First-principles data

Crystal  Case  Method  Remark  Result
amorphous Al2O3 surface bearing 7.2 OH groups per nm²  reaction O-H* + SiMe3Cl → O-SiMe3* + HCl (SiMe3Cl = chlorotrimethylsilane), 1.11 nm² periodic slab model  ωB97M-V//r2SCAN+rVV10  r2SCAN+rVV10 missed its lab check on barriers; a lower path may exist; one patch of a glass that a learned potential made; other bonds change too; the slab has a lower form  Ea from the adsorbed state 0.50 eV; ETS relative to the separated reactants -0.25 eV; max ΔE‡ from a minimum on the path 0.86 eV
clean surface of amorphous HfO2  ligand transfer O* + CCl4 → O-CCl3* + Cl*, which hands Cl to a top Hf atom (originally bonded to 5 O), in-plane supercell area: 1.19 nm2  r2SCAN+rVV10  not checked against measurements; a lower path may exist; one patch of a glass that a learned potential made  intrinsic activation energy (relative to the adsorbed reactant) 0.64 eV; transition state energy with respect to the separated reactants -0.27 eV; reverse barrier 1.82 eV; effective barrier, defined as the largest rise from any state to a later state 0.64 eV
a-Si3N4 with 4.3 NH2/nm² and 4.3 NH/nm²  reaction W(CO)6 → W(CO)5* + CO, 1.16 nm² periodic slab model  ωB97M-V//r2SCAN+rVV10  r2SCAN+rVV10 missed its lab check on barriers; its edge-sharing tetrahedra may be unusually reactive; one patch of a glass that a learned potential made; the slab has a lower form  Ea from the adsorbed state 1.39 eV; ETS relative to the separated reactants 0.75 eV
Si(001) 2×1 surface without co-adsorbates  reaction SiH2* → SiH* + H* (decomposition of an adsorbed fragment; the group's H moves to a surface Si atom that is bonded to its site) bridging neighbouring atoms of two dimers in one row (Si and Si), 2.36 nm² simulation cell  r2SCAN+rVV10  this method missed its lab check on barriers; the reference surface relaxed to a lower form  energy barrier 1.02 eV; reverse barrier 0.90 eV